Computed values

compound, symmetry, system, functional, remark, result
amorphous In-Ga-Zn-O (In:Ga:Zn = 10:1:1), -, "In atom (neighbours O at 2.04, 2.07, 2.13 and 2.53 Å; H at 1.84 Å; nearest metal In at 3.22 Å; 1.84 Å from the defect) at an O vacancy holding one H (charge +1; as H on metal; the missing O was bonded to 3 In and 1 Zn; nearest metals In at 2.1 Å, In at 2.2 Å, Zn at 2.4 Å, In at 2.8 Å and In at 3.4 Å)", LAK on r2SCAN geometries, "such values missed their lab check, which had only other elements; a learned potential made the glass; the sign means little, as η is near 1", ¹¹⁵In NQCC (C_Q) 179 MHz; quadrupolar asymmetry parameter η_Q 0.97
bixbyite In2O3, Ia-3, "vacancy of O, charge +1, spin 1/2, about C1 symmetry, nucleus: In with 6 O at 2.17 to 2.28 Å, 3.36 Å from the atom with the most spin", HSE06 hybrid DFT, probably depends on the cell's size; the isotropic part lacks core polarization, principal ¹¹⁵In hyperfine coupling constant of smallest magnitude 167 MHz; A(¹¹⁵In) principal value (second largest in magnitude) 167 MHz; largest-magnitude principal component of the indium-115 hyperfine interaction 169 MHz